{"compound": "BaAl2O4", "space_group": "P6322", "system": "+5.4% shear strain between [1-100] and [0001]", "method": "rigid-ion Morse (force field)", "E(ε) − E(0) [meV atom⁻¹]": 1.339, "shear stress σs [GPa]": 0.969}
{"compound": "copper aluminum selenide CuAlSe2", "space_group": "P42/m, #84", "system": "+1.5% biaxial strain parallel to (001)", "method": "MACE-MPA-0 (machine-learned potential)", "E(ε) − E(0) [meV atom⁻¹]": 0.666, "⟨σ∥⟩ (tension positive) [GPa]": 0.238}
{"compound": "B4P3N", "space_group": "Imm2", "system": "+1% biaxial strain in the (010) plane", "method": "r2SCAN+rVV10", "E(ε) − E(0) [meV atom⁻¹]": 5.374, "⟨σ∥⟩ (tension positive) [GPa]": 5.713}
{"compound": "GaBP2", "space_group": "R3m, #160", "system": "under biaxial strain of +1.5% in the (10-10) plane, other dimensions fixed", "method": "DFT (r2SCAN)", "E(ε) − E(0) [meV atom⁻¹]": 6.501, "⟨σ∥⟩ (tension positive) [GPa]": 4.270}
{"compound": "cobalt aluminum silicide Co2AlSi2", "space_group": "P-3m1, #164", "system": "under biaxial strain of +3% in the (0001) plane, other dimensions fixed", "method": "PET-OMat-S (machine-learned potential)", "E(ε) − E(0) [meV atom⁻¹]": 23.99, "⟨σ∥⟩ (tension positive) [GPa]": 9.474}
{"compound": "LuAgSSe", "space_group": "R-3m", "system": "-3% biaxial strain in the (11-20) plane", "method": "r2SCAN+D3(BJ)", "E(ε) − E(0) [meV atom⁻¹]": 8.463, "⟨σ∥⟩ (tension positive) [GPa]": -2.095}
{"compound": "β-SiC", "system": "applied [110]–[001] shear of +0.75%", "method": "Vashishta (force field)", "E(ε) − E(0) [meV atom⁻¹]": 0.249, "shear stress σs [GPa]": 1.027}
{"compound": "wurtzite CdSe", "space_group": "P63mc, #186", "system": "-1% biaxial strain parallel to (0001)", "method": "DFT-PBEsol", "E(ε) − E(0) [meV atom⁻¹]": 1.649, "⟨σ∥⟩ (tension positive) [GPa]": -0.859}
{"compound": "chalcopyrite BeGeN2", "system": "-0.8% biaxial strain parallel to (100)", "method": "PET-MAD-S 1.6 (machine-learned potential)", "E(ε) − E(0) [meV atom⁻¹]": 1.275, "⟨σ∥⟩ (tension positive) [GPa]": -2.888}
{"compound": "MgCdSSe", "space_group": "Pmm2, #25", "system": "under biaxial strain of +1.6% in the (010) plane, other dimensions fixed", "method": "DFT (r2SCAN)", "E(ε) − E(0) [meV atom⁻¹]": 4.580, "⟨σ∥⟩ (tension positive) [GPa]": 1.893}
{"compound": "Sr4Sb2O", "space_group": "I4mm, #107", "system": "under biaxial strain of +2.4% in the (001) plane, other dimensions fixed", "method": "DFT (r2SCAN)", "E(ε) − E(0) [meV atom⁻¹]": 11.68, "⟨σ∥⟩ (tension positive) [GPa]": 2.394}
{"compound": "lithium tantalum oxide Li7TaO6", "space_group": "R3, #146", "system": "under biaxial strain of -2.25% in the (11-20) plane, other dimensions fixed", "method": "SevenNet-0 (machine-learned potential)", "E(ε) − E(0) [meV atom⁻¹]": 6.739, "⟨σ∥⟩ (tension positive) [GPa]": -5.287}